DFT results

Calculations on trigonal CoCsIO6 (space group P312) with r2SCAN yield a formation energy per atom of -0.91 eV atom⁻¹.
Calculations on orthorhombic CaKIBr2 (space group Cmcm) with r²SCAN+rVV10 yield a density-of-states mass of conduction electrons of 1.0 m_0, a CB effective density of states at room temperature of 2.6e+19 cm⁻³, an energy of the next conduction band above the lowest one of 0.06 eV, a mh of 1.2 m_0, a density of states effective mass of holes of 3.6 m_0 and an effective density of states in the valence band at room temperature of 1.7e+20 cm⁻³.
Calculations on orthorhombic Rh3CoSc4 (space group Pmmm) with r2SCAN yield a resistivity × MFP, worst axis of 27.1 ×10⁻¹⁶ Ω m².
With r2SCAN, we obtain for C14 Al2Zr a Vzz at the Zr nucleus of -1.26 ×10²¹ V/m², a zirconium electric field gradient (EFG) asymmetry parameter of 0.00, an unsigned quadrupole coupling constant (QCC) of Zr of 5.35 MHz and a highest nuclear quadrupole resonance frequency of zirconium of 1.60 MHz.
With r2SCAN, we obtain for orthorhombic Ga2Zn3Ca (space group Immm) a ħω_p (intraband, unscreened) of 4.49 eV, a smallest principal value of unscreened ħω_p of 4.03 eV, a lowest volume plasmon energy Ep of 13.03 eV, a negative of the ratio of the real to the imaginary part of the permittivity at 633 nm of 0.14, an absorptance averaged over the solar spectrum in the opaque limit of 34 % and a fraction of daylight transmitted by a 10-nm-thick film of 13 %.
With r2SCAN, we obtain for tetragonal Sn3CuIr4La2 (space group P-4m2) a ħω_p (intraband, unscreened) of 3.25 eV, a smallest principal value of unscreened ħω_p of 2.30 eV, a lowest volume plasmon energy Ep of 14.08 eV, a negative of the ratio of the real to the imaginary part of the permittivity at 633 nm of 0.12, an absorptance averaged over the solar spectrum in the opaque limit of 45 % and a fraction of daylight transmitted by a 10-nm-thick film of 26 %.
With r2SCAN, we obtain for cubic PtMgGe (space group F-43m) a platinum 5d occupation number per atom of 9.2, a band center ε_5d − EF of occupied Pt states of -3.68 eV, a germanium 4s occupation number per atom of 1.6, a band center ε_4s − EF of occupied Ge states of -8.70 eV, a germanium 4p occupation number per atom of 3.1 and a band center ε_4p − EF of occupied Ge states of -3.38 eV.
With r²SCAN+rVV10, we obtain for orthorhombic La5SbSe4 (space group Immm) an elastic tensor component C44 of 20.0 GPa, an elastic tensor component C55 of 78.8 GPa and an elastic tensor component C66 of 19.8 GPa.